Task: estimate the DFT-r2SCAN result for AlB2P3O12 (C2).
Answer: static permittivity 4

Task: estimate the DFT-HSE06 result for Li3LuB2O6 (P-3).
Answer: static permittivity 14

Q: What does DFT-r2SCAN give for Nb2PbO6 (C2/c)?
A: The static permittivity is 50.
Experimentally, Nb2PbO6 (Amm2) has a static permittivity of 225 (poled ceramic).

Task: estimate the r2SCAN+rVV10 result for Na2CsP (Fm-3m).
Answer: static permittivity 26